Computed values

Crystal & Space group & Method & Incompressibility [GPa] \\
\hline
CuInSn & R-3m & PET-OMat-S (machine-learned potential) & 56 \\
B$_6$HfSc$_2$ & P6/mmm & HSE12 & 224 \\
HfZnZr & I4mm & PBEsol & 112 \\
B$_2$CaGeO$_6$ & R-3 & r2SCAN & 143 \\
Al$_4$As$_8$Ga$_3$In & R3m & PBEsol & 68 \\
Al$_5$BiP$_3$Sb & R3m & PET-OMat-S (machine-learned potential) & 60 \\
Nb$_6$PtTi & Pm-3 & PBEsol & 195 \\
AgSTe & P1 & PBEsol & 35 \\
Ca$_3$PbS$_6$Sn$_2$ & C2/m & PBEsol & 61 \\
AuCaLa$_2$Sr & P4/mmm & PBEsol & 33 \\
InGaScAsS3 & Cm & PET-MAD-S 1.6 (machine-learned potential) & 30 \\
TaTiMo2P4 & Pmm2 & PBEsol & 207 \\